Computed values

Formula; Symmetry; lab value; Functional; Remark; Result
monoclinic SeS2; C2, #5; -; r2SCAN+rVV10; -; elastic modulus c46 6.6 GPa
monoclinic Ni2Mg3La4; P2/m, #10; -; r2SCAN meta-GGA; -; "elastic modulus c44 28.0 GPa; elastic modulus c55 13.3 GPa; elastic modulus c66 20.7 GPa; elastic modulus c15 8.3 GPa; elastic modulus c25 -0.5 GPa; elastic modulus c35 2.4 GPa"
triclinic CH6CaN2O10Re2; P-1, #2; -; r2SCAN+rVV10; -; "elastic modulus c44 15.3 GPa; elastic modulus c55 14.1 GPa; elastic modulus c66 13.4 GPa; elastic modulus c14 3.5 GPa; elastic modulus c15 3.4 GPa; elastic modulus c16 4.0 GPa"
cubic Ni2CuO4; Fd-3m, #227; -; r2SCAN+U; -; "elastic modulus c11 203 GPa; elastic modulus c12 179 GPa; elastic modulus c44 60.5 GPa"
Mg14ZnVO16; P4/mmm; -; r2SCAN+U; -; "elastic modulus c11 315 GPa; elastic modulus c12 97.6 GPa; elastic modulus c13 96.5 GPa; elastic modulus c33 315 GPa; elastic modulus c44 144 GPa; elastic modulus c66 144 GPa"
orthorhombic Rh3Ru2Ca2B4; Fmmm, #69; -; r2SCAN meta-GGA; -; "elastic modulus c11 302 GPa; elastic modulus c12 101 GPa; elastic modulus c13 80.4 GPa; elastic modulus c22 236 GPa; elastic modulus c23 114 GPa; elastic modulus c33 354 GPa"
orthorhombic Ga2SrBa2Si2; Immm, #71; -; r2SCAN meta-GGA; -; "elastic modulus c44 20.9 GPa; elastic modulus c55 17.3 GPa; elastic modulus c66 36.1 GPa"
hexagonal PtPdGe; P6_3mc, #186; -; r2SCAN meta-GGA; -; "elastic modulus c11 264 GPa; elastic modulus c12 162 GPa; elastic modulus c13 137 GPa; elastic modulus c33 166 GPa; elastic modulus c44 70.3 GPa"
monoclinic ScYGe2O7; C2, #5; -; r2SCAN meta-GGA; -; "elastic modulus c11 264 GPa; elastic modulus c12 98.4 GPa; elastic modulus c13 113 GPa; elastic modulus c22 175 GPa; elastic modulus c23 108 GPa; elastic modulus c33 205 GPa"
orthorhombic MnYC2; Cmcm, #63; -; r2SCAN meta-GGA; -; "elastic modulus c11 488 GPa; elastic modulus c12 67.4 GPa; elastic modulus c13 92.9 GPa; elastic modulus c22 304 GPa; elastic modulus c23 59.6 GPa; elastic modulus c33 363 GPa"
monoclinic AuAg3La4; Pm, #6; -; r2SCAN meta-GGA; -; elastic modulus c46 0.9 GPa
HfTaMoO6; P-31c; -; r2SCAN+U; -; "elastic modulus c11 382 GPa; elastic modulus c12 176 GPa; elastic modulus c13 127 GPa; elastic modulus c33 198 GPa; elastic modulus c44 109 GPa; elastic modulus c15 19.0 GPa"
Ba5Ta2O9(O2); C2/c; -; r2SCAN meta-GGA; -; elastic modulus c46 4.6 GPa
SrGaO(BO3); Pbam; -; r2SCAN meta-GGA; elastically unstable; "elastic modulus c44 19.0 GPa; elastic modulus c55 -0.7 GPa; elastic modulus c66 16.2 GPa"
Co(H2PO4)2·2H2O; P21/c; -; r2SCAN+U+rVV10; -; "elastic modulus c11 77.6 GPa; elastic modulus c12 42.2 GPa; elastic modulus c13 31.6 GPa; elastic modulus c22 105 GPa; elastic modulus c23 50.0 GPa; elastic modulus c33 93.1 GPa"
WMnCo; Imma; -; r2SCAN meta-GGA; -; "elastic modulus c11 445 GPa; elastic modulus c12 109 GPa; elastic modulus c13 158 GPa; elastic modulus c22 500 GPa; elastic modulus c23 129 GPa; elastic modulus c33 458 GPa"
triclinic V2Cu3Bi4O14; P-1, #2; -; r2SCAN meta-GGA; -; "elastic modulus c11 175 GPa; elastic modulus c12 39.2 GPa; elastic modulus c13 31.0 GPa; elastic modulus c22 84.0 GPa; elastic modulus c23 48.5 GPa; elastic modulus c33 128 GPa"
triclinic ZnCo(HPO3)2·5H2O; P-1, #2; -; r2SCAN+U; -; "elastic modulus c45 1.0 GPa; elastic modulus c46 0.1 GPa; elastic modulus c56 1.6 GPa"
CrFe2Pt; P4/mmm; -; r2SCAN meta-GGA; -; "elastic modulus c11 279 GPa; elastic modulus c12 166 GPa; elastic modulus c13 105 GPa; elastic modulus c33 282 GPa; elastic modulus c44 126 GPa; elastic modulus c66 173 GPa"
monoclinic BiInCa2As; P2_1/m, #11; -; r2SCAN+rVV10; -; "elastic modulus c44 27.6 GPa; elastic modulus c55 23.8 GPa; elastic modulus c66 27.8 GPa; elastic modulus c15 -2.2 GPa; elastic modulus c25 4.2 GPa; elastic modulus c35 -3.9 GPa"
monoclinic TiMnCa2O6; P2_1/c, #14; -; r2SCAN+U; -; "elastic modulus c44 127 GPa; elastic modulus c55 115 GPa; elastic modulus c66 117 GPa; elastic modulus c15 -2.4 GPa; elastic modulus c25 -2.9 GPa; elastic modulus c35 5.4 GPa"
triclinic WFeMn2O6; P1, #1; -; r2SCAN+U; -; "elastic modulus c11 263 GPa; elastic modulus c12 141 GPa; elastic modulus c13 109 GPa; elastic modulus c22 229 GPa; elastic modulus c23 96.5 GPa; elastic modulus c33 193 GPa"
YRh4Ga3; R-3m; -; r2SCAN meta-GGA; -; "elastic modulus c11 264 GPa; elastic modulus c12 142 GPa; elastic modulus c13 125 GPa; elastic modulus c33 163 GPa; elastic modulus c44 62.1 GPa; elastic modulus c14 -3.9 GPa"
rhombohedral Zr4HfSc2; R3m, #160; -; r2SCAN meta-GGA; -; "elastic modulus c11 148 GPa; elastic modulus c12 54.3 GPa; elastic modulus c13 49.0 GPa; elastic modulus c33 147 GPa; elastic modulus c44 38.9 GPa; elastic modulus c14 2.1 GPa"
orthorhombic NaKTe; Pnma, #62; -; r2SCAN+rVV10; -; "elastic modulus c44 16.1 GPa; elastic modulus c55 11.4 GPa; elastic modulus c66 13.8 GPa"
monoclinic PtP2O7; P2_1/c, #14; -; r2SCAN meta-GGA; -; elastic modulus c46 -22.3 GPa
monoclinic BiNa3O4; P2/c, #13; -; r2SCAN meta-GGA; -; "elastic modulus c44 48.2 GPa; elastic modulus c55 47.3 GPa; elastic modulus c66 37.7 GPa; elastic modulus c15 8.8 GPa; elastic modulus c25 -9.1 GPa; elastic modulus c35 -3.3 GPa"
cubic HgTe; F-43m, #216; C11 = 53.6 GPa (zinc blende, 300 K), C12 = 38.1 GPa (zincblende, 290 K), C44 = 21.1 GPa (zinc blende, 300 K); r2SCAN+rVV10; -; "elastic modulus c11 52.8 GPa; elastic modulus c12 38.4 GPa; elastic modulus c44 19.9 GPa"
triclinic CsSbO5H4; P-1, #2; -; r2SCAN meta-GGA; -; "elastic modulus c11 33.2 GPa; elastic modulus c12 18.8 GPa; elastic modulus c13 17.4 GPa; elastic modulus c22 47.4 GPa; elastic modulus c23 23.3 GPa; elastic modulus c33 62.7 GPa"
hexagonal Al3AuSr3Ge2; P-62m, #189; -; r2SCAN meta-GGA; -; "elastic modulus c11 89.1 GPa; elastic modulus c12 35.8 GPa; elastic modulus c13 35.3 GPa; elastic modulus c33 127 GPa; elastic modulus c44 57.0 GPa"
monoclinic AuRhSr6; C2/m, #12; -; r2SCAN+rVV10; -; elastic modulus c46 0.5 GPa
orthorhombic Al3Rh2NiTi2Hf; Amm2, #38; -; r2SCAN meta-GGA; -; "elastic modulus c11 231 GPa; elastic modulus c12 119 GPa; elastic modulus c13 118 GPa; elastic modulus c22 275 GPa; elastic modulus c23 125 GPa; elastic modulus c33 270 GPa"